Simulation summary

[r²SCAN+rVV10] monoclinic HfO2 (P21/c) with uncompensated O vacancies on 6.25% of O sites, fully relaxed Hf32O60 supercell (remark: not checked against measurements): direction-averaged clamped-strain static permittivity = 17.8, average high-frequency dielectric constant ε_∞ = 5.41, lowest principal low-frequency permittivity at constant strain, electronic plus ionic = 14.2, median principal value of the static relative permittivity tensor, constant strain = 18.6, ε_max^S (static, largest principal value) = 20.5
[LDA] perovskite compound CaTiO3, (001) epilayer, biaxial strain -1%, SG P21/m, pseudocubic a ≤ b, single domain, T = 0 K, const. strain (remark: the same calculation in r2SCAN+rVV10 missed its lab check; a very soft mode makes the permittivity uncertain normal to the film; functionals disagree over twofold along one direction; functionals disagree on whether it's polar; r2SCAN+rVV10 overestimates undoped CaTiO3's permittivity): mean static dielectric constant ε_0 = 269, out-of-plane static dielectric constant = 610, total (electronic + ionic) dielectric constant along a = 95.6, static κ along the b axis = 102, static relative permittivity along the c axis = 610
[LDA] monoclinic (P21/c) ZrO2 with Gd on 12.5% and Ce on 6.25% of cation sites and compensating vacancies on 3.12% of O sites, fully relaxed, single Zr26Gd4Ce2O62 SQS: direction-averaged clamped-strain static permittivity = 20.3, lowest principal low-frequency permittivity at constant strain, electronic plus ionic = 18.3, median principal value of the static relative permittivity tensor, constant strain = 20.0, ε_max^S (static, largest principal value) = 22.5
[LDA] Mg-doped, O-deficient tetragonal ZrO2 (P42/nmc) with Mg on 6.25% of cation sites and compensating vacancies on 3.12% of O sites, fully relaxed, single Zr30Mg2O62 SQS (remark: the same calculation in r2SCAN+rVV10 missed its lab check): direction-averaged clamped-strain static permittivity = 36.2, lowest principal low-frequency permittivity at constant strain, electronic plus ionic = 22.0, median principal value of the static relative permittivity tensor, constant strain = 41.3, ε_max^S (static, largest principal value) = 45.4
[GGA-PBEsol] tetragonal (P42/nmc) HfO2 with Y on 12.5% of the cation sites and compensating vacancies on 3.12% of the O sites, with the dopants clustered on neighbouring sites, fully relaxed Hf28Y4O62 supercell (remark: the same calculation in r2SCAN+rVV10 missed its lab check; the tetragonal cell is distorted, and is tetragonal only on average; the cell is held, and may deform if free; linear only in small fields; functionals disagree widely): direction-averaged clamped-strain static permittivity = 31.8, lowest principal low-frequency permittivity at constant strain, electronic plus ionic = 21.1, median principal value of the static relative permittivity tensor, constant strain = 33.2, ε_max^S (static, largest principal value) = 41.1
[r²SCAN+rVV10] monoclinic (P21/c) Hf0.5Zr0.5O2 with Sr on 3.12% of the cation sites and compensating vacancies on 1.56% of the O sites, clamped to the polar phase's (111) plane at +2% biaxial strain, in its own lowest orientation, one quasi-random Zr16Hf15SrO63 cell (remark: not checked against measurements): direction-averaged clamped-strain static permittivity = 19.8, strain-clamped static relative permittivity normal to the film, long axis at about 55° and twofold axis at about 55° to the normal, which lies in the obtuse angle = 20.9, average high-frequency dielectric constant ε_∞ = 4.82, lowest principal low-frequency permittivity at constant strain, electronic plus ionic = 16.9, median principal value of the static relative permittivity tensor, constant strain = 20.9, ε_max^S (static, largest principal value) = 21.6
[GGA-PBEsol] (La, F) co-doped anatase TiO2 (2 La_Ti + 2 F_O in 8 f.u.), lowest-energy arrangement identified, zero stress, space group P-1, ideal anatase setting with a ≤ b, monodomain, clamped (constant-strain) response at 0 K (remark: the same calculation in r2SCAN+rVV10 missed its lab check; the anatase cell is partly reconstructed): mean static dielectric constant ε_0 = 47.1, total (electronic + ionic) dielectric constant along a = 34.8, static κ along the b axis = 69.8, static relative permittivity along the c axis = 36.8
[LDA] cation-anion co-doped m-ZrO2 (P21/c), Ta on 12.5% of cation sites, N on 6.25% of anion sites, fully relaxed, single Zr28Ta4O60N4 SQS: direction-averaged clamped-strain static permittivity = 20.7, lowest principal low-frequency permittivity at constant strain, electronic plus ionic = 16.7, median principal value of the static relative permittivity tensor, constant strain = 22.4, ε_max^S (static, largest principal value) = 22.9